Calculated properties

At the r2SCAN+rVV10 on rescaled PBEsol geometries level, a kink in the [011]-oriented step on the (100) surface of Ag [Fm-3m] (using the kinked (29 -5 3) surface without reconstruction, kink separation 11.5 Å, terraces of width 10.4 Å) (remark: this method missed its lab check; not converged with the slab's thickness or the k-mesh) shows a kink formation energy of 103 meV, a mean distance between thermal kinks (estimated at 25 °C for independent kinks) of 8.3 nm, a mean distance between thermal kinks (estimated at 200 °C for independent kinks) of 2.1 nm and a mean distance between thermal kinks (estimated at 400 °C for independent kinks) of 1.1 nm. At the r2SCAN+rVV10 on rescaled PBEsol geometries level, a kink in the [011]-oriented step on the (100) surface of Ir [Fm-3m] (using the kinked (11 -2 1) surface without reconstruction, kink separation 8.1 Å, terraces of width 9.9 Å) (remark: this method missed its lab check) shows a kink formation energy of 273 meV, a mean distance between thermal kinks (estimated at 25 °C for independent kinks) of 5600 nm, a mean distance between thermal kinks (estimated at 200 °C for independent kinks) of 110 nm and a mean distance between thermal kinks (estimated at 400 °C for independent kinks) of 15 nm. At the LDA on rescaled PBEsol geometries level, a kink in the [1-10]-oriented step on the (110) surface of Cu [Fm-3m] (using the kinked (15 17 -3) surface without reconstruction, kink separation 7.6 Å, terraces of width 9.5 Å) (remark: the same calculation in r2SCAN+rVV10 missed its lab check; not converged with the slab's thickness or the k-mesh) shows a kink formation energy of 178 meV, a mean distance between thermal kinks (estimated at 25 °C for independent kinks) of 130 nm, a mean distance between thermal kinks (estimated at 200 °C for independent kinks) of 10 nm and a mean distance between thermal kinks (estimated at 400 °C for independent kinks) of 3.0 nm. At the RPBE on rescaled PBEsol geometries level, a kink in the B step (close-packed, with a triangular microfacet) on the (111) surface of Rh [Fm-3m] (unreconstructed, from the vicinal (13 15 7) surface with kinks 9.3 Å apart and terraces 7.7 Å wide) (remark: the same calculation in r2SCAN+rVV10 missed its lab check) shows a kink formation energy of 233 meV, a mean distance between thermal kinks (estimated at 25 °C for independent kinks) of 1200 nm, a mean distance between thermal kinks (estimated at 200 °C for independent kinks) of 41 nm and a mean distance between thermal kinks (estimated at 400 °C for independent kinks) of 7.7 nm.